DFT results

* Cd3ZnTe4 (space group I-42m), interstitial H: HSE06 trap level Et − Ev (+/−) 1.18 eV, trap depth Ec − Et (+/−) 0.53 eV
* MoRu7 (space group P-6m2), dilute Mn solute: r²SCAN (remark: it replaces Ru; with a chemical potential of -0.02 eV for the replaced atom) solution energy relative to the elemental solute 0.14 eV
* VH2 (vanadium dihydride) (space group I4/mmm), (1 0 0) facet, VH2-terminated, with VH2 beneath: r²SCAN surface energy γ 1.78 J/m2
* Ga3Al2P3S3 (space group Pmm2), aluminum-site vacancy (VAl): DD-RSH-CAM (remark: further charges may be stable) trap level Et − Ev (2−/3−) 2.38 eV, trap depth Ec − Et (2−/3−) 0.58 eV
* Mg2ZnIn(1 0 0) slab (space group P4/mmm), ZnIn-terminated, with 2 Mg beneath and, on the other side, terminated by 2 Mg, with ZnIn beneath: r²SCAN mean specific surface energy 0.82 J/m2, average tensile surface stress (τ11 + τ22)/2 1.1 N/m
* Hf2Pd2InSb(1 0 1) slab (space group I-42d), terminated by a half layer of Pd, with HfSb beneath, from the bulk band edges: r²SCAN ionization potential (IP) 4.16 eV
* ordered LaNiSb0.5As0.5(0001) slab (space group P-6m2), terminated by a half layer of La, with NiAs beneath and, on the other side, terminated by a half layer of La, with NiSb beneath: r²SCAN mean specific surface energy 1.35 J/m2, average tensile surface stress (τ11 + τ22)/2 0.0 N/m
* orthorhombic Sr2ScGaO5, substitutional zirconium impurity at the scandium site (ZrSc), at the allowed chemical potentials that minimize its formation energy: r2SCAN with HSE06 band edges (remark: further charges may be stable) formation energy E_f of the defect with charge +1 for a Fermi level at the top of the valence band -2.88 eV
* Mg3Pd4Ga(1 1 4) slab (space group I4/mmm), Mg3Pd4Ga-terminated, with Mg3Pd4Ga beneath: r²SCAN isotropic surface stress f (tensile positive) 1.9 N/m
* Bi3Al5O12 (space group Ia-3d), bismuth self-interstitial (Bi_i), at the allowed chemical potentials that minimize its formation energy: r2SCAN with HSE06 band edges defect formation energy E^f for a mid-gap Fermi level 6.89 eV
* K2NiF4-type calcium orthogermanate, calcium self-interstitial (Ca_i), at the allowed chemical potentials that minimize its formation energy: r2SCAN with HSE06 band edges (remark: further charges may be stable) defect formation energy E^f for a mid-gap Fermi level 4.06 eV
* MgGeO3 (magnesium metagermanate) (space group Pbca), magnesium self-interstitial (Mg_i), at the allowed chemical potentials that minimize its formation energy: r2SCAN with HSE06 band edges formation energy E_f of the defect with charge +2 for a Fermi level at the top of the valence band -3.78 eV, formation energy E_f of the defect with charge 0 for a Fermi level at the top of the valence band 4.24 eV